A C atom (bonded to 2 H and 2 C; one of 2 alike) of intact adsorbed Ru(EtCp)2 on hydroxylated m-ZrO$_2$(-111) at a bridging OH coverage of 4.5 nm⁻² (surface concentration Γ = 0.75 nm⁻²) was studied in HSE06 ΔSCF on r2SCAN+rVV10 geometries (remark: not checked against measurements), where its core-level C 1s binding-energy shift (relative to C bonded to 2 H and 2 C in gaseous Ru(EtCp)2) equals -0.49 eV.
Within HSE06 ΔSCF on r2SCAN+rVV10 geometries, a C atom (in CH2AlCl; bonded to 2 H and Al, and to C of the surface) of reacted AlMe2Cl (split into CH2AlCl (on C), CH3 (on C) and H (on C)) on hydrogen-free diamond(100) (2×1) symmetric-dimer surface (surface concentration Γ = 0.99 nm⁻²) (remark: not checked against measurements; other products may be lower) is found to have a C 1s core-level shift (CLS) referenced to C coordinated by 3 H and Al in the free AlMe2Cl molecule of -0.59 eV.
Within HSE06 ΔSCF on r2SCAN+rVV10 geometries, a C atom (in C9H21O3Ti; bonded to 3 H and C; one of 6 alike) of the adsorbed product of the step O-H* + Ti(OiPr)4 → O-Ti(OiPr)3* + iPrOH on hydroxylated bixbyite In2O3(111), with 3.4 bridging OH per nm² (coverage 0.56 per nm²) (remark: not checked against measurements; the product may have lower forms) is found to have a core-level C 1s binding-energy shift (relative to C bonded to 3 H and C in gaseous Ti(OiPr)4) of -0.75 eV.
A C atom (in C7H8OSi; bonded to H and 2 C; one of 5 alike) of the adsorbed product of the step O-H* + O-SiPh(OMe)2* → (O)2SiPh(OMe)* + MeOH (earlier: SiPh(OMe)3 binds at O-H and loses OMe as MeOH) on amorphous SiO$_2$ surface at a coverage of 4.1 OH per nm² (surface concentration Γ = 0.69 nm⁻²) was studied in PBEsol ΔSCF on r2SCAN+rVV10 geometries (remark: not checked against measurements; one small patch, and a learned potential made the glass; the surface is metastable, as it has a lower form; the product may have lower forms), where its core-level C 1s binding-energy shift (relative to C bonded to H and 2 C in gaseous SiPh(OMe)3, a mean over 2 such atoms) equals 0.16 eV.
Within HSE06 ΔSCF on r2SCAN+rVV10 geometries, a C atom (in C6H14N; bonded to 3 H and C; one of 4 alike) of the adsorbed product of the step SiH3(NiPr2) → SiH3* + NiPr2* on bare GaAs(110) (coverage 0.74 per nm²) (remark: not checked against measurements; the product may have lower forms) is found to have a ΔBE(C 1s) vs. C bonded to 3 H and C in SiH$_3$(NiPr$_2$)(g) of -1.36 eV.
A C atom (in C2H5Zn; bonded to 2 H, C and Zn) of the adsorbed product of the step ZnEt2 → ZnEt* + Et* on bare Cu(100) surface (surface concentration Γ = 0.99 nm⁻²) was studied in r2SCAN ΔSCF on r2SCAN+rVV10 geometries (remark: not checked against measurements; the product may have lower forms), where its core-level C 1s binding-energy shift (relative to C bonded to 2 H, C and Zn in gaseous ZnEt2, after adding the adsorbate-free surface's work function) equals -1.76 eV, its initial-state part of the C 1s shift (relative to C bonded to 2 H, C and Zn in gaseous ZnEt2, after adding the adsorbate-free surface's work function) equals 0.53 eV and its final-state (screening) part of the C 1s shift (relative to C bonded to 2 H, C and Zn in gaseous ZnEt2, after adding the adsorbate-free surface's work function) equals -2.29 eV.
Within PBEsol ΔSCF on r2SCAN+rVV10 geometries, a C atom (bonded to 3 H and Al; one of 2 alike) of intact adsorbed AlHMe2 on H_fcc/Ru(0001) at θ_H = 1 (surface concentration Γ = 0.99 nm⁻²) (remark: not checked against measurements; a bond of the surface opens) is found to have a core-level C 1s binding-energy shift (relative to C bonded to 3 H and Al in gaseous AlHMe2, after adding the adsorbate-free surface's work function) of -1.81 eV.
Within r2SCAN ΔSCF on r2SCAN+rVV10 geometries, a C atom (bonded to H and 2 C) of intact adsorbed hexafluoroacetylacetone (enol) on surface-fluorinated monoclinic HfO$_2$(001) bearing 7.6 bridging fluorine atoms per square nanometer (surface concentration Γ = 0.95 nm⁻²) (remark: not checked against measurements; one of several forms of this termination; the surface is metastable, as it has a lower form; at best metastable, as a reacted form is lower) is found to have a C 1s XPS chemical shift with respect to gaseous hfacH (C bonded to H and 2 C) of -1.75 eV, an initial-state part of the C 1s shift (relative to C bonded to H and 2 C in gaseous Hhfac) of -0.42 eV and a final-state (screening) part of the C 1s shift (relative to C bonded to H and 2 C in gaseous Hhfac) of -1.33 eV.
Within PBEsol ΔSCF on r2SCAN+rVV10 geometries, a C atom (in a molecule with no bond to the surface; bonded to H, 2 C and Hf; one of 10 alike) of intact adsorbed HfCp2Cl2 on β-Si$_3$N$_4$(0001) (6.0 NH$_2$/nm², 6.0 NH/nm²) (surface concentration Γ = 0.67 nm⁻²) (remark: not checked against measurements) is found to have a core-level C 1s binding-energy shift (relative to C bonded to H, 2 C and Hf in gaseous HfCp2Cl2) of -1.43 eV.
A C atom (bonded to 3 Si at 1.77 to 1.78 Å; 2.1 Å from the defect's centre; 2.0 Å into the 4H-SiC from the interface) at a Si vacancy (charge -3; spin moment 1 μB; 3.8 Å into the 4H-SiC from the interface) in a stack of SiO2 on 4H-SiC(11-20) was studied in PBEsol ΔSCF on HSE06 geometries (remark: atoms' shifts narrowly missed their lab check; one small model of the interface; the mean of any spin-split line), where its shift in the carbon 1s core-electron binding energy from its mean inside the pristine 4H-SiC equals -2.81 eV.
Within HSE06 ΔSCF on r2SCAN+rVV10 geometries, a C atom (in C2F3O2; bonded to 2 O and C) of the adsorbed product of the step OH* + CF3COOH → O2CCF3* + H2O on hydroxylated rutile SnO$_2$(110) (OH_t 4.7 nm⁻², OH_br 4.7 nm⁻²) (surface concentration Γ = 0.78 nm⁻²) (remark: not checked against measurements; the product may have lower forms; less sure, as electrons probably drifted into a level that the hole pulls down) is found to have a ΔBE(C 1s) vs. C bonded to 2 O and C in CF$_3$COOH(g) of -2.03 eV.
A C atom (bonded to 2 H, and to 2 Ir of the surface) of intact adsorbed CH2 on bare Ir(111) surface (surface concentration Γ = 0.98 nm⁻²) was studied in r2SCAN ΔSCF on r2SCAN+rVV10 geometries (remark: not checked against measurements; at best metastable, as a reacted form is lower), where its E$_B$(C 1s) + Φ(adsorbate-free surface) − E$_B$(C 1s of C bonded to 4 H in gas-phase CH$_4$) equals -2.29 eV, its C 1s binding-energy shift excluding final-state relaxation, with the pre-adsorption surface work function added (reference: C bonded to 4 H in gas-phase CH$_4$) equals 2.41 eV and its final-state (FS) term of the C 1s CLS (ref. C bound to 4 H in CH$_4$ gas, adsorbate-free surface WF added) equals -4.70 eV.